bare α-Al2O3(0001), F atom (bonded to Al of the surface; one of 3 alike) of reacted NF3 (split into NO (with O from the slab, with no bond to the surface) and 3 × F (on Al)), coverage 0.73 per nm² by HSE06 ΔSCF on r2SCAN+rVV10 geometries (remark: its lab check passed, but had no case like this; other products may be lower) => core-level F 1s binding energy (from the vacuum level of the adsorbate-free surface, calibrated to one measured line) 689.38 eV
bare (-111) surface of monoclinic HfO<sub>2</sub>, F atom (bonded to C, and to Hf of the surface) of intact adsorbed hexafluoroacetylacetone (enol), coverage 0.76 per nm² by r2SCAN ΔSCF on r2SCAN+rVV10 geometries (remark: its lab check passed, but had no case like this; at best metastable, as a reacted form is lower) => core-level F 1s binding energy (from the vacuum level of the adsorbate-free surface, calibrated to one measured line) 692.95 eV